{"formula": "O5Sc2Ti", "sg": "Pnma", "xc": "DFT-r2SCAN", "mean electron effective mass [m_e]": 2.60}
{"formula": "BIrLi", "sg": "Fddd", "xc": "DFT-r2SCAN", "mean Bader charge (Li) [e]": 0.87, "mean Bader charge (Ir) [e]": -0.91, "mean Bader charge (B) [e]": 0.05}